Computed values

crystal & space group & case & functional & remark & surface energy [J/m2] \\
\hline
orthorhombic NiBaO₂ & Cmcm, orthorhombic & (1 0 0) face, d_slab = 14.1 Å & PET-MAD-S 1.6 (machine-learned potential) & - & 1.35 \\
Sr2Bi3 & Pnna & (001) surface, 13.1 Å film & DFT (r2SCAN) & doubtful: the cells may differ in a second way, such as a distortion that only some of them made, so their differences needn't come from the stated change & 0.62 \\
hexagonal SnZrHf & P6̄2m, hexagonal & (101̄0) face, d_slab = 6.7 Å & TM & doubtful: it includes the strain energy of another functional's geometry & 2.18 \\
tetragonal Al₅Ni₃PtRu & P4mm, tetragonal & (1 1 0) face, d_slab = 8.4 Å & DFT (PBEsol) & - & 1.79 \\
orthorhombic ordered InP₀.₅Sb₀.₅ & Amm2, orthorhombic & (1 1 0) face, d_slab = 9.1 Å & hybrid DFT (HSE06) & doubtful: it includes the strain energy of another functional's geometry & 0.19 \\
rhombohedral Cu₈Ag & R3̄, rhombohedral & (101̄1) face, d_slab = 11.3 Å & EAM (force field) & - & 1.50 \\
orthorhombic NiCoSi & Pnma, orthorhombic & (0 0 1) face, d_slab = 7.0 Å & DFT (r2SCAN) & - & 2.32 \\
orthorhombic Sn₂In₃Au₃ & Pmm2, orthorhombic & (1 1 0) face, d_slab = 7.1 Å & DFT (r2SCAN) & doubtful: it includes the strain energy of another functional's geometry & 0.40 \\
tetragonal Rh₄CrTi₅ & P4/mmm, tetragonal & (1 1 0) face, d_slab = 8.4 Å & PET-OMat-S (machine-learned potential) & - & 1.86 \\
monoclinic MoNbGe₄ & C2/m, monoclinic & (1 0 0) face, d_slab = 12.5 Å & DFT (PBEsol) & - & 1.57 \\
NaLuPo2 & R-3m & (11-20) surface, 8.8 Å film & DFT (r2SCAN) & - & 0.48 \\
lithium azide (LiN₃) & - & (0 1 0) face, d_slab = 9.9 Å & PET-OMat-S (machine-learned potential) & - & 0.14 \\
ScPd6Sn2 & P-62m & (10-10) surface, 6.5 Å film & SCAN+rVV10 & doubtful: it includes the strain energy of another functional's geometry & 1.40 \\
rhombohedral B₅SbAs₄ & R3m, rhombohedral & (112̄0) face, d_slab = 5.2 Å & DFT (r2SCAN) & - & 1.44 \\
trigonal MoV₂CrN₄ & P3m1, trigonal & (112̄0) face, d_slab = 4.1 Å & PET-OMat-S (machine-learned potential) & - & 2.50 \\
hexagonal PtRu₄ & P6₃/mmc, hexagonal & (101̄0) face, d_slab = 9.4 Å & PET-OMAD-S (machine-learned potential) & - & 2.82 \\